DFT results

Calculations on cristobalite-type boron orthophosphate [#82] (gap: G0W0) with the Bethe-Salpeter equation (on r²SCAN's bands, from G0W0's gap) yield a calculated excitation energy of the lowest bright exciton (using the G0W0 quasiparticle gap) of 10.81 eV.

Calculations on SrCaNH [R3m] (gap: G0W0) with the Bethe-Salpeter equation (on r²SCAN's bands, from G0W0's gap) yield a calculated excitation energy of the lowest bright exciton (using the G0W0 quasiparticle gap) of 2.70 eV.